First-principles data

GaN (space group #186), wurtzite, (0001)[1$\bar{1}$00] shear under constant 2 GPa hydrostatic tension, other stress components relaxed, stress and strain relative to the hydrostatic state by r²SCAN -> interatomic distance of the most elongated Ga-N neighbor pair at 17.5% applied shear strain 1.990 Å, interatomic distance of the most elongated Ga-N neighbor pair at 21% applied shear strain 2.005 Å, interatomic distance of the most elongated Ga-N neighbor pair at 24.5% applied shear strain 2.023 Å, interatomic distance of the most elongated Ga-N neighbor pair at 28% applied shear strain 2.044 Å, interatomic distance of the most elongated Ga-N neighbor pair at 31.5% applied shear strain 2.074 Å, interatomic distance of the most elongated Ga-N neighbor pair at 33.4% applied shear strain 2.103 Å